First-principles data

## ordered Ba0.5Ca0.5ZrO3 in P4/mmm, #123, in the unit cell of SrCaZr2O6
SCAN results
remark: doubtful
hole mass (harmonic mean over directions): 1.281 m_e

## Ge4TeSe3 in R3m, +1.2% uniaxial strain along [0001]
DFT-PBEsol results
lattice constant a: 7.957 Å
lattice constant c: 10.20 Å
density: 5.835 g/cm³
mean distance to the nearest neighbour: 2.672 Å
shortest distance from Ge to its first shell of neighbours: 2.651 Å
longest distance from Ge to its first shell of neighbours: 3.081 Å

## Ti3IrSi4 in Pm, #6, under uniaxial strain of -2.25% in the [100] direction, other dimensions fixed
DFT-r2SCAN results
mean distance to the nearest neighbour: 2.446 Å
shortest distance from Si to its first shell of neighbours: 2.394 Å
longest distance from Si to its first shell of neighbours: 2.694 Å

## wurtzite InN in P63mc, +2% biaxial strain in the (0001) plane
DFT-PBEsol results
lattice constant a: 3.602 Å
lattice constant c: 5.613 Å
density: 6.782 g/cm³
mean distance to the nearest neighbour: 2.171 Å
shortest distance from In to its first shell of neighbours: 2.171 Å
longest distance from In to its first shell of neighbours: 2.175 Å
measured: unstrained InN (P63mc): a = 3.533, c = 5.693 Å (300 K), density = 6.81 g/cm³ (298 K)

## TiW2MoS8 in P3m1, #156, uniaxial strain ∥ [11-20]: +3%
GFN1-xTB (tight binding) results
volume: 17.4 Å³ per atom

## ThMn2Si2 in I4/mmm, #139
AM05 results
remark: not the ground state
net magnetic moment: 0.69 μB per atom

## ordered In0.75Ga0.25Sb0.25As0.75 in R3m, #160, (0001) plane strained biaxially by -0.5%
MACE-MPA-0 (machine-learned potential) results
energy relative to the unstrained cell: 0.475 meV/atom
mean in-plane stress, positive in tension: -0.514 GPa

## CoRu in Pm-3m, #221
DFT-PBEsol results
remark: doubtful: the cell is unstable against strain in DFT
elastic constant C11: 184.4 GPa
elastic constant C12: 329.4 GPa
elastic constant C44: 189.8 GPa

## NiRhCo2 in R-3m, #166
DFT-PBEsol results
density of states within about 0.2 eV of the Fermi level: 1.344 states/eV per atom
mean Fermi velocity: 2.882 10⁵ m/s
spin polarisation near the Fermi level: -48.96 %
largest spin moment on one atom: 1.766 μB

## Co2AgCu2 in R-3m, #166, (0001) in-plane biaxial strain of +2.4%, no out-of-plane cell relaxation
DFT-PBE results
density of states within about 0.2 eV of the Fermi level: 0.615 states/eV per atom
spin polarisation near the Fermi level: -49.82 %
largest spin moment on one atom: 1.731 μB
energy relative to the unstrained cell: 14.94 meV/atom
mean in-plane stress, positive in tension: 7.392 GPa

## yttrium trichloride, atomically thin sheet, in the unit cell of InCl3
PW91 results
ionization potential: 8.34 eV

## ordered GaSbSe1.5Te1.5 in Cm, #8
PBE+D3(BJ) results
mean distance from the Ga site to its 3 nearest neighbours: 2.571 Å